DFT results

Within HSE06, the (110) facet of SnCdSbP (Cc, #9) (terminated by half a plane of Sb over Cd, from the bulk band edges) is found to have an ionization potential (IP) of 4.76 eV.

Within HSE06, the (100) facet of ordered Ba2SiTe2.5Se1.5 (P1, #1) (terminated by half a plane of Se over Ba2SiTe2 and TeSe, from the bulk band edges) is found to have an ionization potential (IP) of 5.50 eV.

The (010) surface of RhSiTe (P21/c) (ending in Si over Te, from the bulk band edges) was studied in r²SCAN, where its electron affinity equals 4.71 eV.

The complex formed by a magnesium-on-silicon substitution and a magnesium-on-silicon substitution (Mg_Si–Mg_Si) in 4H-silicon carbide was studied in r²SCAN (remark: Mg_Si–Mg_Si(-4) may not be converged; Mg_Si–Mg_Si can rearrange into a lower defect), where its complex binding energy (Mg_Si²⁻ + Mg_Si²⁻ → (Mg_Si–Mg_Si)⁴⁻, positive if bound) equals -1.95 eV.

Within r²SCAN, the (100) facet of CoGeS (P2_1/c, #14) (terminated by Ge over Co, from the bulk band edges) is found to have an electron affinity of 4.15 eV.

Within r2SCAN with HSE06 band edges, Ag2BiSbSe4 (Imma) is found to have a p-type pinning level above the valence band edge of -0.25 eV and an n-type Fermi-level limit below the conduction band edge of 0.51 eV.

Within r2SCAN+rVV10, the (110) facet of SnCdAsP (I2_12_12_1, #24) (terminated by CdSnAs2 over CdSnP2 and, on the other side, terminated by CdSnP2 over CdSnAs2) is found to have an averaged surface energy E_surf of 0.75 J m⁻² and a directionally averaged mean tensile surface stress f of 0.6 N/m.

An isolated Ru solute atom in ZnPtSc (Cmcm, #63) was studied in r²SCAN (remark: it replaces Pt), where its dissolution enthalpy under solute-saturated conditions equals 0.32 eV and its solute-induced volume change equals -1.7 Å³ per solute atom.

Within r2SCAN with HSE06 band edges, an oxygen-on-arsenic substitution (O_As) in CuSrAs (P6_3/mmc, #194) is found to have a trap level Et − Ev (+/0) of 0.04 eV, a donor ionization energy (+/0) of 0.50 eV, an acceptor ionization energy (0/-) of 0.36 eV and a trap depth Ec − Et (0/-) of 0.17 eV.

Within r2SCAN with HSE06 band edges, a tellurium-on-bromine substitution (Te_Br) in Cu3P4S3Br3 (Pnma, #62) (site 8d at 0.2 0.05 0.84) is found to have a zero-phonon energy for hole capture at a centre of charge -1 of 1.41 eV, a Franck–Condon relaxation energy on hole trapping by the -1 charge state of 0.19 eV, an average phonon energy for hole capture in charge state -1 of 28 meV, a HR factor S, lower limit (h⁺ capture, charge state -1) of 6.7, a classical barrier for nonradiative hole capture in charge state -1 of 1.96 eV and a free-to-bound emission peak (radiative hole capture, initial q = -1) of 1.22 eV.

Within r2SCAN with HSE06 band edges, interstitial Cl in LiCl·H2O (Cmcm) (in the growth that favours it most) is found to have an E_f(q = +1, EF = E_VBM) of 0.77 eV, an E_f(q = 0, EF = E_VBM) of 2.92 eV and an E_f(q = -1, EF = E_VBM) of 5.94 eV.

A nickel-on-copper substitution (Ni_Cu) in Cu2SiSe3 (Cc, #9) (site 4a at 0.01 0.25 0.5) was studied in DD-RSH-CAM, where its trap level Et − Ev (+/0) equals 1.27 eV and its donor ionization energy (+/0) equals 0.51 eV.

Nb on Ti's site in ilmenite-type ZnTiO3 (R-3) was studied in DD-RSH-CAM, where its FWHM at 300 K of the luminescence from hole capture by a centre of charge 0 equals 0.74 eV.

The (10-10) surface of NiCN2 (P63/mmc) (ending in CN2 over 2 Ni) was studied in r²SCAN, where its surface energy per unit area equals 0.69 J m⁻².

An oxygen self-interstitial (O_i) in lutetium pyrogermanate (Lu2Ge2O7) (P-1, #2) was studied in r2SCAN with HSE06 band edges (remark: further charges may be stable), where its trap level Et − Ev (-/2-) equals 1.90 eV and its trap depth Ec − Et (-/2-) equals 3.40 eV.

Within DD-RSH-CAM, interstitial Pt in zinc-blende InP (F-43m) (remark: further charges may be stable) is found to have a luminescence band width at 300 K for capture of an electron by the defect with charge +1 of 0.25 eV.

NiBiTeO6 (P-31c, #163) was studied in r²SCAN, where its volume per atom equals 12.6 Å³ per atom.

Within HSE06, a tellurium antisite on the zinc site (Te_Zn) in Zn3Te2Se (Cc, #9) (site 4a at 0.03 0.42 0.02) is found to have a trap level Et − Ev (2+/+) of 0.24 eV, a trap depth Ec − Et (2+/+) of 1.99 eV, a trap level Et − Ev (+/0) of 0.69 eV, a donor ionization energy (+/0) of 1.54 eV, an acceptor ionization energy (0/-) of 1.48 eV and a trap depth Ec − Et (0/-) of 0.74 eV.

The (10-11) facet of alpha-aluminum oxide (terminated by O over Al, O and Al, from the bulk band edges) was studied in r²SCAN, where its ionization potential (IP) equals 8.61 eV.

Within r²SCAN, the (210) surface of Ba6In2O (Fm-3m) (ending in half a plane of Ba2In2 over Ba) is found to have a Δz of surface Ba (positive away from the slab center) of -0.56 angstrom and a Δz of surface In (positive away from the slab center) of -0.70 angstrom.

Within r²SCAN, the complex formed by a strontium-on-hafnium substitution and a tantalum-on-hafnium substitution (Sr_Hf–Ta_Hf) in ordered Hf0.5Zr0.5O2 (Pc, #7) (an ordered alloy) (remark: some electrons of Sr_Hf–Ta_Hf(-5) may be the host's own; Sr_Hf–Ta_Hf(-5) may not be converged) is found to have a trap level Et − Ev (3-/5-) of 4.59 eV.

Within r2SCAN with HSE06 band edges, Al on Si's site in Ca2SiB2O7 (P-421m) (remark: further charges may be stable) is found to have a number of unpaired electrons in the 0 charge state of 1 and a number of unpaired electrons in the -1 charge state of 0.00.

Within r2SCAN with HSE06 band edges, a molybdenum-on-arsenic substitution (Mo_As) in Cu3AsS4 (Pmn2_1, #31) (in the growth that favours it most) (remark: further charges may be stable) is found to have a ΔHf (EF = E_VBM + Eg/2) of 0.56 eV.

Within HSE06, the complex formed by a gallium-on-zirconium substitution and a tantalum-on-zirconium substitution (Ga_Zr–Ta_Zr) in monoclinic zirconium dioxide (remark: the host may rearrange around Ga_Zr–Ta_Zr(+2); the host may rearrange around Ga_Zr(+2)) is found to have a complex binding energy (Fermi level at the host's own trapped hole's level, positive if bound) of -0.06 eV.